Computed values

Cu(100) (clean surface), ordered monolayer of the carboxylic acid C3H6O2 (R-COOH → RCOO* + ½ H2, R = ethyl), coverage 4.51 molecules nm⁻², 2 per surface cell / BEEF-vdW on rev-vdW-DF2 geometries (remark: not checked against measurements) / reaction energy per molecule relative to the uncoated surface and gas-phase molecules (negative = favorable): -0.76 eV / φ (uncoated substrate): 4.73 eV